First-principles data

ZrSn₂SSe₅ (space group P3m1, trigonal)
functional: HSE06
calculated lowest direct bandgap: 1.637 eV

W₂NbAl₅ (space group I4/mmm, tetragonal)
functional: optB88-vdW
formation enthalpy: -0.13 eV atom⁻¹

Ti₂Cu₂WRu₃ (space group P4mm, tetragonal)
functional: HSE06
remark: without LO-TO splitting
highest optical phonon frequency at Γ: 374 1/cm

cubic SnTe, -1.6% [001] uniaxial strain
functional: r2SCAN
mass density: 6.410 g cm⁻³
avg. NN distance r_NN: 3.137 Å
smallest first-neighbour distance of tellurium: 3.137 Å
maximum distance from Te to its first-shell neighbors: 3.189 Å
average lateral strain: 0.041 %
observed: unstrained SnTe (cubic, Fm-3m): density 6.45 g/cm³